DFT (PBEsol) gives a (100)-oriented tetragonal CrSnO₄ surface [I4̄m2] (5.7 Å thick film) an electronic density of states near the Fermi level (within about 0.2 eV) of 0.358 states/eV per atom, a spin polarization near EF of 100 % and a largest on-site spin moment of 1.830 μB. DFT-LDA predicts that rhombohedral Ba₂Mg₃Al [R3̄m] has an electronic density of states near the Fermi level (within about 0.4 eV) of 0.809 states/eV per atom. DFT (PBEsol) gives monoclinic Mg₅In [C2] an electronic density of states near the Fermi level (within about 0.4 eV) of 0.409 states/eV per atom. DFT (PBEsol) gives a (110)-oriented cubic PdCuZnAl surface [F4̄3m] (10.6 Å thick film) (remark: doubtful: the k-mesh, or the interpolation on it, may be too coarse) an electronic density of states near the Fermi level (within about 0.2 eV) of 0.324 states/eV per atom. DFT (r2SCAN) gives the point defect Si_In in monoclinic ordered In₀.₅Al₀.₅Sb [Cm] (1 of 9 replaced) an electronic density of states near the Fermi level (within about 0.4 eV) of 0.377 states/eV per atom. DFT (PBEsol) gives a (100)-oriented tetragonal LaCo₂SiP surface [I4mm] (3.9 Å thick film) an E_vac − EF of 3.92 eV. DFT (PBEsol) gives a (101̄0)-oriented trigonal Pd₂AuTe₆ surface [P3̄1m] (12.3 Å thick film) a surface energy per unit area of 0.76 J/m². BEEF-vdW gives Nb24Al27Co [R-3m] an electronic density of states near the Fermi level (within about 0.4 eV) of 0.587 states/eV per atom. hybrid DFT (HSE06) gives the point defect Mo_Ta in tetragonal TaNb₂W₅ [I4/mmm] (1 of 4 replaced) an energy of substitution of 0.00 eV. DFT (PBEsol) gives the (001) surface of Ti3CN2 [Cmcm] (8.5 Å film) an E_vac − EF of 3.24 eV. PET-OMAD-S (machine-learned potential) predicts that monoclinic ordered SrYAuSe₁.₅S₁.₅ [Pm] has an average volume per atom of 24.3 Å^3/atom. DFT (PBEsol) gives tetragonal SrBe₂P₂ [I4/mmm] a shear modulus (VRH average) of 42.32 GPa, a VRH Young's modulus of 106.9 GPa, a C11 of 183.9 GPa, a C12 of 12.95 GPa and a C13 of 38.73 GPa.